DFT results

CsGeI6Sb in P312, No. 149
functional: r2SCAN
remark: doubtful
harmonic mean of the directional hole effective masses: 7.438 m_e

GeLiNO in Pmmn, No. 59
functional: r2SCAN
remark: doubtful
harmonic mean of the directional hole effective masses: 0.756 m_e

GaInO6Sc2 in P-3m1, No. 164
functional: PBEsol
harmonic mean of the directional hole effective masses: 0.679 m_e
modulus of rigidity (Hill average): 44.16 GPa
Hill Young's modulus E_H: 121.8 GPa
single-crystal elastic constant C11: 250.6 GPa
single-crystal elastic constant C12: 210.1 GPa

NiO2F2 in P-1
functional: LDA+U
harmonic mean of the directional hole effective masses: 3.517 m_e

OSb2Sr5Te in P4/mmm, No. 123
functional: r²SCAN+rVV10
harmonic mean of the directional hole effective masses: 0.267 m_e

Nb3O10V in Pm, No. 6
functional: SCAN+rVV10
remark: doubtful
harmonic mean of the directional hole effective masses: 2.324 m_e

Ga4Se3Te3 in Cm
functional: r²SCAN+D3(BJ)
harmonic mean of the directional hole effective masses: 0.280 m_e

CsLiAgCl2I in P21
functional: PBEsol
remark: doubtful
harmonic mean of the directional hole effective masses: 1.763 m_e

BeSe2Te2Zn3 in Pmm2, No. 25
functional: r²SCAN+rVV10
harmonic mean of the directional hole effective masses: 0.286 m_e

Bi2CaO6Pd in R3, No. 146
functional: PBEsol
remark: doubtful: two programs disagree under PBEsol
harmonic mean of the directional hole effective masses: 1.565 m_e

InMgS4SnTl in I222, No. 23
functional: r2SCAN
harmonic mean of the directional hole effective masses: 0.541 m_e

Na2O6SnTe in R3, No. 146
functional: PBEsol
remark: doubtful: two programs disagree under PBEsol
harmonic mean of the directional hole effective masses: 5.527 m_e

La2Y3LiS8 in P1
functional: r2SCAN
remark: doubtful
harmonic mean of the directional hole effective masses: 0.673 m_e

Ag2BaS2SiTe2 in C2, No. 5
functional: WC
harmonic mean of the directional hole effective masses: 0.448 m_e

Ba3GeO in Imma
functional: r2SCAN
remark: doubtful: the gap is so narrow that the bands may be inverted
harmonic mean of the directional hole effective masses: 0.188 m_e

Br6HgPdTl2 in C2/m, No. 12
functional: mBEEF
remark: doubtful
harmonic mean of the directional hole effective masses: 2.424 m_e

BiNa2SeTe3Y in Pm, No. 6
functional: LDA
harmonic mean of the directional hole effective masses: 0.565 m_e

AsK2Li4Sb in Pmm2, No. 25
functional: BLYP
remark: doubtful
harmonic mean of the directional hole effective masses: 0.373 m_e

Cl4La4SSe3 in Pm, No. 6
functional: HSE06
harmonic mean of the directional hole effective masses: 0.707 m_e
modulus of rigidity (Hill average): 31.53 GPa
Hill Young's modulus E_H: 81.57 GPa
max. Γ phonon freq. (computed cell): 243.4 cm^-1
energy relative to the composition-weighted average of LaSeCl and LaSCl in their Pnma forms: 3.531 meV/atom
Poisson's ratio from the Hill-averaged bulk and shear moduli: 0.294

SrCaSn2TeS3 in Pm
functional: HSE06
harmonic mean of the directional hole effective masses: 0.482 m_e
energy relative to the composition-weighted average of SrCaSn2Te4 and SrCaSn2S4 in their P2/m forms: 25.91 meV/atom

Ac2MgO4 in I4/mmm, No. 139
functional: r2SCAN
harmonic mean of the directional hole effective masses: 1.472 m_e

F2O6P2Te in P-3, No. 147
functional: mTASK
harmonic mean of the directional hole effective masses: 2.808 m_e

KPbSb in P63mc, No. 186
functional: PBEsol
remark: doubtful: the gap is so narrow that the bands may be inverted
harmonic mean of the directional hole effective masses: 0.295 m_e

BeHgSe3Zn in Imm2, No. 44
functional: MS0
harmonic mean of the directional hole effective masses: 0.251 m_e

LaO4Sb in I41/a, No. 88
functional: r²SCAN+D3(BJ)
remark: doubtful
harmonic mean of the directional hole effective masses: 4.027 m_e

BiLiSr in P63/mmc, No. 194
functional: r2SCAN
harmonic mean of the directional hole effective masses: 0.164 m_e
median of the energy distribution of optical transitions: 3.160 eV

Al4As4GaInP2 in Cm, No. 8
functional: r2SCAN
harmonic mean of the directional hole effective masses: 0.258 m_e

AlAuLiY in F-43m, No. 216
functional: LDA
harmonic mean of the directional hole effective masses: 0.355 m_e

S2Se2SnZn2 in C2, No. 5
functional: SG4
harmonic mean of the directional hole effective masses: 0.315 m_e
energy relative to the composition-weighted average of Zn2SnSe4 and Zn2SnS4 in their I-42m forms: 3.571 meV/atom

Li2Se2SnTe2Zn in C2, No. 5
functional: r2SCAN
remark: doubtful
harmonic mean of the directional hole effective masses: 0.493 m_e

AsBa4FSe2 in P2/m, No. 10
functional: LDA
harmonic mean of the directional hole effective masses: 0.344 m_e

Cl2I2MgRb2 in I4/mmm, No. 139
functional: r²SCAN+D3(BJ)-ATM
harmonic mean of the directional hole effective masses: 0.982 m_e
max. Γ phonon freq. (computed cell): 327.2 cm^-1